{"formula": "In3Se2S2", "sg": "R-3m", "case": "(0001) surface", "xc": "r²SCAN", "workfunction [eV]": 3.97}
{"formula": "AgLaNi", "sg": "Pnma", "case": "(112) facet, nonmagnetic calculation", "xc": "r²SCAN", "workfunction [eV]": 3.17}
{"formula": "A15 PdTi3", "case": "(321) facet", "xc": "r²SCAN", "workfunction [eV]": 3.57}
{"formula": "Zr2Ir3In2", "sg": "R-3m", "case": "(0001) surface", "xc": "r²SCAN", "workfunction [eV]": 4.38}
{"formula": "Au3Nb", "sg": "Pmmn", "case": "(001) facet", "xc": "r²SCAN", "workfunction [eV]": 4.86}
{"formula": "Ac4InTe3", "sg": "Cmmm", "case": "(201) facet", "xc": "r²SCAN", "workfunction [eV]": 2.95}
{"formula": "GaMn6V5", "sg": "Immm", "case": "(100) facet", "xc": "r²SCAN", "workfunction [eV]": 4.50}
{"formula": "CuNiSb2", "sg": "P-3m1", "case": "(10-10) facet, nonmagnetic calculation", "xc": "r²SCAN", "workfunction [eV]": 4.59}
{"formula": "Hf5NTi3", "sg": "P6_3/mcm", "case": "(10-10) facet", "xc": "r²SCAN", "workfunction [eV]": 3.00}
{"formula": "V2C (vanadium hemicarbide)", "sg": "P-3m1", "case": "(01-11) facet", "xc": "GGA-PBEsol", "workfunction [eV]": 4.71}
{"formula": "Fe3Ni4", "sg": "I4/mmm", "case": "(110) surface", "xc": "r²SCAN", "workfunction [eV]": 4.92}
{"formula": "pyrite-type platinum diantimonide", "sg": "Pa-3", "case": "(111) facet", "xc": "r²SCAN", "workfunction [eV]": 4.59}
{"formula": "AuBPd4", "sg": "C2/c", "case": "(20-1) facet", "xc": "r²SCAN", "workfunction [eV]": 5.17}
{"formula": "Rh2Si2Th", "sg": "I4/mmm", "case": "(116) facet", "xc": "r²SCAN", "workfunction [eV]": 3.80}
{"formula": "LaCu4Si2", "sg": "Cmmm", "case": "(041) surface", "xc": "r²SCAN", "workfunction [eV]": 3.88}
{"formula": "AlZr3", "sg": "P6_3/mmc", "case": "(30-31) facet", "xc": "r²SCAN", "workfunction [eV]": 3.64}
{"formula": "ErIrP", "sg": "Pnma", "case": "(112) facet", "xc": "r²SCAN", "workfunction [eV]": 3.61}
{"formula": "Pb2Pt", "sg": "I4/mcm", "case": "(211) facet", "xc": "r²SCAN", "workfunction [eV]": 4.00}
{"formula": "CuIn5Rh6", "sg": "Cmmm", "case": "(100) facet", "xc": "r²SCAN", "workfunction [eV]": 4.60}
{"formula": "Ga2MgSc2", "sg": "P4/mbm", "case": "(211) facet", "xc": "r²SCAN", "workfunction [eV]": 3.86}
{"formula": "CsCl-type HfPd", "case": "(211) facet", "xc": "DFT-LDA", "workfunction [eV]": 4.01}
{"formula": "Mg2Pd5Te", "sg": "Pbam", "case": "(201) facet", "xc": "r²SCAN", "workfunction [eV]": 4.41}
{"formula": "Hf2MgPt2", "sg": "P4/mbm", "case": "(201) facet", "xc": "r²SCAN", "workfunction [eV]": 3.93}
{"formula": "Cu2Hf", "sg": "I4/mmm", "case": "(001) facet", "xc": "r²SCAN", "workfunction [eV]": 4.82}
{"formula": "AuCu3-type Pd3Sc", "case": "(110) facet", "xc": "r²SCAN", "workfunction [eV]": 4.23}
{"formula": "SbTi6Zn", "sg": "Pm-3", "case": "(221) facet", "xc": "r²SCAN", "workfunction [eV]": 3.70}
{"formula": "In2LaPd", "sg": "Cmcm", "case": "(170) facet", "xc": "DFT-LDA", "workfunction [eV]": 3.56}
{"formula": "As3Sn", "sg": "R-3m", "case": "(0001) facet", "xc": "r²SCAN+rVV10", "workfunction [eV]": 4.66}
{"formula": "GdMgPt", "sg": "P-62m", "case": "(10-10) facet", "xc": "r²SCAN", "workfunction [eV]": 3.06}
{"formula": "CrNiRh2", "sg": "P4/mmm", "case": "(111) facet", "xc": "r²SCAN", "workfunction [eV]": 4.77}
{"formula": "orthorhombic tungsten monoboride", "case": "(150) facet", "xc": "r²SCAN", "workfunction [eV]": 4.73}
{"formula": "Ni2B (dinickel boride)", "sg": "I4/mcm", "case": "(211) facet, nonmagnetic calculation", "xc": "GGA-PBEsol", "workfunction [eV]": 5.29}